First-principles data

crystal; space group; system; theory; remark; result
paratellurite (tellurium dioxide); -; Sc-on-Te substitution, 1 out of 16; r²SCAN+rVV10; doubtful: it includes the strain energy of another functional's geometry; ΔE_sub -5.0 eV
LuIr3B2; P6/mmm; -; r²SCAN; -; near-Fermi-level density of states (DOS, window half-width ≈ 0.4 eV) 0.297 states/eV per atom